HSE06 on r²SCAN geometries predicts that an O atom (bonded to 2 In and 1 Zn; 3.08 Å from the defect) at an O vacancy holding one H (charge +1; as H on metal; the missing O was bonded to 2 In and 1 Ga; nearest metals Ga at 1.5 Å, In at 2.2 Å, In at 2.7 Å, Ga at 3.5 Å and Ga at 3.6 Å) in a-InGaZnO4 (cooling rate 270 K/ps) (remark: such values missed their lab check; a learned potential made the glass) has a nuclear quadrupole coupling constant C_Q of ¹⁷O of 5.67 MHz.